DFT results

TS4 for the aqueous cleavage of the Si-N bond in the SiF3-NHSiH3 cluster model of silicon nitride by H3PO4, 1 further explicit water, etchant at 1 mol/L, associative path; at this point: Si-N breaks and 2 H transfers by B3LYP-D4/C-PCM => Si-N distance (bond to the leaving group) 3.240 Å, magnitude of the imaginary frequency 53 cm-1
second intermediate minimum on the reaction profile for Si–N scission by HF2⁻ in the water-solvated silicon nitride model cluster SiF3-NHSiH3, 2 further explicit waters, etchant at 1 mol/L, associative path; at this point: adduct by B3LYP-D4/C-PCM => Si-N distance (bond to the leaving group) 1.803 Å
intermediate 2 of the Si(NHSiH3)2(NH2)-NHSiH3 + HF reaction (Si–N cleavage, aqueous, silicon nitride cluster model), 3 further explicit waters, etchant at 1 mol/L, associative path; at this point: adduct by B3LYP-D4/C-PCM => Si-N distance (bond to the leaving group) 1.722 Å, angle between the new bond and the bond to the leaving group 90 degrees
first intermediate of Si-N bond rupture by H2O aided by H3PO4 in SiF3-NHBH2 (cluster representation of SiBN) in water, 3 further explicit waters, etchant at 1 mol/L, associative path; at this point: adduct by B3LYP-D4/C-PCM => Si-N distance (bond to the leaving group) 1.738 Å, Si-O distance (new bond) 1.742 Å, angle between the new bond and the bond to the leaving group 122 degrees
first intermediate of Si-N bond rupture by H2O aided by H3PO4 in Si(OH)3-NHSi(CH3)3 (cluster representation of SiCN) in water, 3 further explicit waters, etchant at 1 mol/L, associative path; at this point: adduct by B3LYP-D4/C-PCM => Si-N distance (bond to the leaving group) 1.924 Å
the second intermediate in the aqueous cleavage of the Si-N bond of Si(NHSiH3)(NH2)2-NHSiH3 (a cluster model of silicon nitride) by F⁻ with NH4⁺, 3 further explicit waters, etchant at 1 mol/L, its parts already together, associative path; at this point: adduct by B3LYP-D4/C-PCM => Si-N distance (bond to the leaving group) 2.055 Å, Si-F distance (new bond) 1.723 Å, angle between the new bond and the bond to the leaving group 179 degrees
first saddle point along the path for aqueous-phase Si–N cleavage by H2F3⁻ in a Si(OH)2F–NHSiH3 cluster representing silicon nitride, 3 further explicit waters, etchant at 1 mol/L, associative path; at this point: Si-F forms and H transfer by B3LYP-D4/C-PCM => Si-N distance (bond to the leaving group) 1.756 Å, magnitude of the imaginary frequency 158 cm-1, Si-F distance (forming bond) 2.291 Å, angle between the forming bond and the bond to the leaving group 81 degrees
third transition state in the aqueous cleavage of the Si-N bond of Si(NH2)2(OH)-NH2 (a cluster model of silicon nitride) by H3PO4 with H3O⁺, 3 further explicit waters, etchant at 1 mol/L, its parts already together, associative path; at this point: Si-O forms by B3LYP-D4/C-PCM => Si-N distance (bond to the leaving group) 1.886 Å, magnitude of the imaginary frequency 76 cm-1, Si-O distance (forming bond) 3.033 Å, angle between the forming bond and the bond to the leaving group 64 degrees
the fourth transition state in the aqueous cleavage of the Si-N bond of SiF3-N(CH3)SiH3 (a cluster model of SiCN) by water (helped by H3PO4), 3 further explicit waters, etchant at 1 mol/L, associative path; at this point: Si-O breaks and H transfer by B3LYP-D4/C-PCM => Si-N distance (bond to the leaving group) 1.958 Å, magnitude of the imaginary frequency 58 cm-1
first intermediate (INT1) in the aqueous reaction of HF with SiF3-NHSi(NH2)3 (silicon nitride cluster model, Si-N scission), 3 further explicit waters, etchant at 1 mol/L, associative path; at this point: adduct by B3LYP-D4/C-PCM => Si-N distance (bond to the leaving group) 1.720 Å
second activated complex formed as HF breaks the Si–N bond of Si(NH2)2(OH)–NHSiH3 (a cluster mimicking silicon nitride) in aqueous medium, 4 further explicit waters, etchant at 1 mol/L, associative path; at this point: H transfer by B3LYP-D4/C-PCM => Si-N distance (bond to the leaving group) 1.888 Å, magnitude of the imaginary frequency 918 cm-1
second transition state for cleavage of the Si–N bond in the SiCN cluster model SiF3-NHCH3 by OH⁻ in water, 3 further explicit waters, etchant at 1 mol/L, associative path; at this point: 2 H transfers by B3LYP-D4/C-PCM => Si-N distance (bond to the leaving group) 1.699 Å, magnitude of the imaginary frequency 454 cm-1